Calculated properties

r2SCAN predicts that orthorhombic Rb3GaPb4 in No. 59 has a mean Bader atomic volume of rubidium of 33.6 Å3, a mean Bader atomic volume of gallium of 29.7 Å3 and a mean Bader atomic volume of lead of 49.3 Å3. r²SCAN+rVV10 predicts that orthorhombic ordered NaBr0.8Cl0.2 in No. 71 has a mean Bader atomic volume of sodium of 9.4 Å3, a mean Bader atomic volume of bromine of 41.2 Å3 and a mean Bader atomic volume of chlorine of 36.5 Å3. r2SCAN predicts that monoclinic Y4PS2 in No. 12 has a mean Bader atomic volume of yttrium of 20.3 Å3, a mean Bader atomic volume of phosphorus of 32.9 Å3 and a mean Bader atomic volume of sulfur of 27.6 Å3. r2SCAN gives tetragonal Ca2NiPt4Sn3 in No. 115 a mean Bader atomic volume of calcium of 13.8 Å3, a mean Bader atomic volume of nickel of 14.6 Å3, a mean Bader atomic volume of platinum of 25.1 Å3 and a mean Bader atomic volume of tin of 20.5 Å3. r2SCAN gives orthorhombic CsCaInO3 in No. 63 a mean Bader atomic volume of cesium of 31.4 Å3, a mean Bader atomic volume of calcium of 12.3 Å3, a mean Bader atomic volume of indium of 13.3 Å3 and a mean Bader atomic volume of oxygen of 16.2 Å3. r2SCAN gives tetragonal Ta4Ni5Sn5 in No. 82 a mean Bader atomic volume of tantalum of 16.0 Å3, a mean Bader atomic volume of nickel of 16.4 Å3 and a mean Bader atomic volume of tin of 22.7 Å3. r2SCAN predicts that orthorhombic AgAu2Zn in No. 71 has a mean Bader atomic volume of silver of 16.3 Å3, a mean Bader atomic volume of gold of 19.2 Å3 and a mean Bader atomic volume of zinc of 12.0 Å3. r2SCAN gives monoclinic Cu2TiTe3 in No. 12 a mean Bader atomic volume of copper of 14.9 Å3, a mean Bader atomic volume of titanium of 11.2 Å3 and a mean Bader atomic volume of tellurium of 33.8 Å3. r2SCAN predicts that orthorhombic La6Ag5Sb in No. 71 has a mean Bader atomic volume of lanthanum of 25.2 Å3, a mean Bader atomic volume of silver of 30.3 Å3 and a mean Bader atomic volume of antimony of 37.2 Å3. r2SCAN gives orthorhombic SrRu2Al10 in No. 63 a mean Bader atomic volume of strontium of 17.0 Å3, a mean Bader atomic volume of ruthenium of 36.2 Å3 and a mean Bader atomic volume of aluminum of 12.6 Å3. r2SCAN predicts that Ni3Sn-type LaAl3 in P63/mmc has a mean Bader atomic volume of lanthanum of 24.2 Å3 and a mean Bader atomic volume of aluminum of 21.8 Å3. r2SCAN predicts that hexagonal TlV3O6(SeO3)2 in No. 173 has a mean Bader atomic volume of thallium of 31.6 Å3, a mean Bader atomic volume of vanadium of 6.5 Å3, a mean Bader atomic volume of selenium of 15.9 Å3 and a mean Bader atomic volume of oxygen of 14.2 Å3. r2SCAN gives tetragonal Hf5Ga2Bi in No. 140 a mean Bader atomic volume of hafnium of 18.0 Å3, a mean Bader atomic volume of gallium of 21.6 Å3 and a mean Bader atomic volume of bismuth of 30.1 Å3. r2SCAN gives orthorhombic La2ScRhPd2Sn3 in No. 38 a mean Bader atomic volume of lanthanum of 21.7 Å3, a mean Bader atomic volume of scandium of 12.6 Å3, a mean Bader atomic volume of rhodium of 21.5 Å3, a mean Bader atomic volume of palladium of 25.4 Å3 and a mean Bader atomic volume of tin of 24.5 Å3. r2SCAN gives hexagonal MgZrAl in No. 189 a mean Bader atomic volume of magnesium of 6.5 Å3, a mean Bader atomic volume of zirconium of 21.5 Å3 and a mean Bader atomic volume of aluminum of 31.6 Å3. r2SCAN predicts that rhombohedral Sr3Ir7Zn2 in No. 166 has a mean Bader atomic volume of strontium of 16.1 Å3, a mean Bader atomic volume of iridium of 20.8 Å3 and a mean Bader atomic volume of zinc of 12.3 Å3.